Computed values

Task: estimate the PBEsol result for Bi₂SrS₄ (#63).
Answer: calculated largest gap near E_F 0.929 eV and calculated HOMO-LUMO gap 0.929 eV

Task: estimate the r²SCAN+SOC result for the AlIr₃V₂ (110) surface (#123) (7.9 Å film).
Answer: surface energy γ 2.92 J/m²

Q: What does MS-B86bl give for Zr3Ir2NiZnAl2 (Cm)?
A: The mean density of states in a window of roughly ±0.4 eV centred on E_F is 0.568 states/eV per atom.

Task: estimate the OFR2 result for Fe2Pd3Ni7 (Cmmm) (remark: doubtful: it includes the strain energy of another functional's geometry).
Answer: ΔE_mix vs. Cmmm Fe₅Ni₇ and Cmmm Pd₅Ni₇ -37.60 meV atom⁻¹

Q: What does r2SCAN give for the AgW₆ (101̄0) surface (#148) (6.9 Å film)?
A: The vacuum work function is 4.63 eV.

Task: estimate the vdW-DF-cx result for an Au-for-Pd substitution (Au_Pd) (site 3 of 3) in Sn₃Pd₄Sr₂As (#115) (1 in 16).
Answer: mean density of states in a window of roughly ±0.4 eV centred on E_F 0.477 states/eV per atom

Q: What does r2SCAN give for a neutral vacant Ge site (Va_Ge) (site 3 of 7) in ordered Sn₀.₃Ge₀.₇ (#44) (30-atom cell)?
A: The average outward movement of the atoms coordinating the defect site is -0.242 Å and the largest displacement magnitude among host-lattice atoms is 0.431 Å.

Q: What does r2SCAN give for a Pb-for-Sn substitution (Pb_Sn) in Sn₂IrZr₆ (#189) (1 in 6)?
A: The mean density of states in a window of roughly ±0.4 eV centred on E_F is 0.933 states/eV per atom.